Simulation summary

| formula | symmetry | case | method | result |
|---|---|---|---|---|
| orthorhombic Ta6MoW4Co | No. 44 | - | r2SCAN+rVV10 | density of states within about 0.4 eV of the Fermi level 0.598 states/eV per atom |
| NbVF6 | I4/mmm | +2% biaxial strain in the (110) plane | GGA-PBEsol | density of states within about 0.4 eV of the Fermi level 0.532 states/eV per atom; largest spin moment on one atom 2.289 μB; energy relative to the unstrained cell 9.262 meV/atom; mean in-plane stress, positive in tension 4.664 GPa |